The (11-22) facet of C14 Laves phase ZrTc2 was studied in DFT-PBEsol, where its surface energy γ equals 2.79 J/m2.
Within r2SCAN for the defects, against the other code's G0W0 band edges, MgZnSnO4 (space group Imma) is found to have a p-type Fermi-level pinning energy relative to the G₀W₀ valence band maximum of 2.37 eV and an n-type doping limit below the G0W0 CBM of -0.19 eV.